Task: estimate the HSE result for substitutional Cl at the O site in amorphous InGaZnO4 quenched at 3 K/ps (site-averaged, EF at the CBM, relative to ½Cl2 and ½O2) (remark: a learned potential made the glass; not checked against measurements; some of its traps are shallow in r2SCAN, and may ionise in a larger cell).
Answer: formation energy (charge -1) 3.44 eV

Q: What does optB88-vdW//rev-vdW-DF2 give for cyclo[C(CH3)CH2CH2CH2CH2] adsorbed on Ru(0001) (remark: the same calculation in rev-vdW-DF2 missed its lab check)?
A: The formation energy (against CH4(g) and H2(g)) is 3.89 eV.

Task: estimate the rev-vdW-DF2 result for Ti(CH3CH(CH3)O)2 adsorbed on Si-terminated C54-TiSi2(111) (remark: this method missed its lab check).
Answer: formation energy (against Ti(s), CH4(g), H2O(g) and H2(g)) 0.75 eV

Q: What does optB88-vdW//rev-vdW-DF2 give for Rh(acac) adsorbed on Rh(111) precovered with 2.5 I per nm² (1.57 nm² cell, acac: acetylacetonate) (remark: the same calculation in rev-vdW-DF2 missed its lab check on clean surfaces)?
A: The formation energy (against Rh(s), CH4(g), H2O(g) and H2(g)) is 5.04 eV.

Task: estimate the optB88-vdW//rev-vdW-DF2 result for O-precovered Mo(110) (11.4 O per nm²) with adsorbed Mo(CO)2 (surface cell area 1.75 nm²) (remark: the same calculation in rev-vdW-DF2 missed its lab check on clean surfaces; the layer has a lower arrangement that the search missed).
Answer: formation energy (against Mo(s), CH4(g), H2O(g) and H2(g)) 3.67 eV

Task: estimate the r2SCAN+rVV10//rev-vdW-DF2 result for Ta(HF)NF4 adsorbed on the N-terminated (10-11) surface of ε-TaN (remark: the same calculation in rev-vdW-DF2 missed its lab check; some starts fell apart, so it may be short-lived).
Answer: formation energy (against Ta(s), HF(g), NH3(g) and H2(g)) -8.61 eV

Task: estimate the RPBE//rev-vdW-DF2 result for Cu(CH3NC(CH3)NCH2) adsorbed on Al-terminated θ-CuAl2(001) (remark: the same calculation in rev-vdW-DF2 missed its lab check; some starts fell apart, so it may be short-lived).
Answer: formation energy (against Cu(s), CH4(g), NH3(g) and H2(g)) 4.85 eV